Computed values

## film of monoclinic TaON(100) on ferroelectric orthorhombic HfO2(100)
r²SCAN+rVV10 with HSE06 band edges results
valence band offset E_v(TaON) − E_v(HfO2): 1.31 eV
conduction band offset E_c(TaON) − E_c(HfO2): -1.66 eV

## Fm-3m SrS(100) on Fm-3m GeTe(100)
r²SCAN+rVV10 with HSE06 band edges results
valence band offset E_v(SrS) − E_v(GeTe): -2.09 eV
conduction band offset E_c(SrS) − E_c(GeTe): 1.05 eV

## film of pyroxene-type BiGaO3(100) on SiO2(001) [P41212]
r²SCAN+rVV10 with HSE06 band edges results
valence band offset E_v(BiGaO3) − E_v(SiO2): 2.03 eV
conduction band offset E_c(BiGaO3) − E_c(SiO2): -2.59 eV

## F-43m GaAs(110) on P213 OsSi(110)
r²SCAN+rVV10 with HSE06 band edges results
valence band offset E_v(GaAs) − E_v(OsSi): -0.620 eV
conduction band offset E_c(GaAs) − E_c(OsSi): -0.109 eV

## film of tetragonal GeO2(100) on rhombohedral LiTaO3(11-20)
r²SCAN+rVV10 with HSE06 band edges results
valence band offset E_v(GeO2) − E_v(LiTaO3): 0.792 eV
conduction band offset E_c(GeO2) − E_c(LiTaO3): -0.702 eV

## Fm-3m BaF2(111) on R-3c Ga2O3(0001)
r²SCAN+rVV10 with HSE06 band edges results
valence band offset E_v(BaF2) − E_v(Ga2O3): -2.38 eV
conduction band offset E_c(BaF2) − E_c(Ga2O3): 1.82 eV

## film of tetragonal MgF2(110) on cubic ZnS(110)
r²SCAN+rVV10 with HSE06 band edges results
valence band offset E_v(MgF2) − E_v(ZnS): -4.68 eV
conduction band offset E_c(MgF2) − E_c(ZnS): 1.55 eV

## Fm-3m NaBr(100) on C2/m SrBi2O4(100)
r²SCAN+rVV10 with HSE06 band edges results
valence band offset E_v(NaBr) − E_v(SrBi2O4): -0.893 eV
conduction band offset E_c(NaBr) − E_c(SrBi2O4): 0.912 eV

## film of rhombohedral KLuS2(10-11) on rhombohedral GeSb2Te4(0001)
r²SCAN+rVV10 with HSE06 band edges results
valence band offset E_v(KLuS2) − E_v(GeSb2Te4): -0.903 eV
conduction band offset E_c(KLuS2) − E_c(GeSb2Te4): 2.15 eV

## film of cubic RbH(110) on monoclinic InGa3N4(010) [wurtzite (11-20)]
r²SCAN+rVV10 with HSE06 band edges results
valence band offset E_v(RbH) − E_v(InGa3N4): -0.949 eV
conduction band offset E_c(RbH) − E_c(InGa3N4): 0.765 eV

## film of rock-salt KF(100) on cubic Cu3TaS4(110), coincidence cell 2
r²SCAN+rVV10 with HSE06 band edges results
valence band offset E_v(KF) − E_v(Cu3TaS4): -4.14 eV
conduction band offset E_c(KF) − E_c(Cu3TaS4): 1.41 eV

## film of cubic KZnF3(100) on cubic Cu3NbSe4(100)
r²SCAN+rVV10 with HSE06 band edges results
valence band offset E_v(KZnF3) − E_v(Cu3NbSe4): -2.27 eV
conduction band offset E_c(KZnF3) − E_c(Cu3NbSe4): 1.96 eV

## film of rock-salt LiF(100) on orthorhombic Bi2GeO5(110)
r²SCAN+rVV10 with HSE06 band edges results
valence band offset E_v(LiF) − E_v(Bi2GeO5): -2.58 eV
conduction band offset E_c(LiF) − E_c(Bi2GeO5): 5.74 eV

## film of hexagonal ZnO(11-20) on rhombohedral InF3(01-12)
r²SCAN+rVV10 with HSE06 band edges results
valence band offset E_v(ZnO) − E_v(InF3): 2.73 eV
conduction band offset E_c(ZnO) − E_c(InF3): -1.18 eV

## film of rhombohedral Sr3P2O8(0001) on SnSe(100) [Pnma]
r²SCAN+rVV10 with HSE06 band edges results
valence band offset E_v(Sr3P2O8) − E_v(SnSe): -1.76 eV
conduction band offset E_c(Sr3P2O8) − E_c(SnSe): 4.79 eV

## film of trigonal BeF2(10-10) on rhombohedral InBO3(10-14)
r²SCAN+rVV10 with HSE06 band edges results
valence band offset E_v(BeF2) − E_v(InBO3): -2.76 eV
conduction band offset E_c(BeF2) − E_c(InBO3): 3.55 eV

## film of trigonal BeF2(10-10) on trirutile ZnSb2O6(101)
r²SCAN+rVV10 with HSE06 band edges results
valence band offset E_v(BeF2) − E_v(ZnSb2O6): -2.93 eV
conduction band offset E_c(BeF2) − E_c(ZnSb2O6): 5.32 eV

## F-43m BeTe(110) on P4mm BaTiO3(110)
r²SCAN+rVV10 with HSE06 band edges results
valence band offset E_v(BeTe) − E_v(BaTiO3): 3.39 eV
conduction band offset E_c(BeTe) − E_c(BaTiO3): 2.49 eV

## Fm-3m PbS(100) on P212121 BaGeO3(001)
r²SCAN+rVV10 with HSE06 band edges results
valence band offset E_v(PbS) − E_v(BaGeO3): 3.24 eV
conduction band offset E_c(PbS) − E_c(BaGeO3): -1.82 eV

## P63/mmc Na3P(0001) on P63/mmc BN(0001)
r²SCAN+rVV10 with HSE06 band edges results
valence band offset E_v(Na3P) − E_v(BN): 3.81 eV
conduction band offset E_c(Na3P) − E_c(BN): -0.545 eV

## Cmce Ba5Sb4(001) on I4/mmm Rb2CaH4(001)
r²SCAN+rVV10 with HSE06 band edges results
valence band offset E_v(Ba5Sb4) − E_v(Rb2CaH4): 2.59 eV
conduction band offset E_c(Ba5Sb4) − E_c(Rb2CaH4): -1.12 eV

## film of rhombohedral B(01-12) on hexagonal ZnO(10-10)
r²SCAN+rVV10 with HSE06 band edges results
valence band offset E_v(B) − E_v(ZnO): 2.32 eV
conduction band offset E_c(B) − E_c(ZnO): 1.85 eV

## film of orthorhombic CsO(011) on tetragonal InGaAs2(112) [zincblende (110)]
r²SCAN+rVV10 with HSE06 band edges results
valence band offset E_v(CsO) − E_v(InGaAs2): 0.350 eV
conduction band offset E_c(CsO) − E_c(InGaAs2): 3.02 eV

## film of spinel ZnRh2O4(110) on orthorhombic Zn2SnO4(010) [spinel (110)], coincidence cell 2
r²SCAN+rVV10 with HSE06 band edges results
valence band offset E_v(ZnRh2O4) − E_v(Zn2SnO4): 0.315 eV
conduction band offset E_c(ZnRh2O4) − E_c(Zn2SnO4): 0.434 eV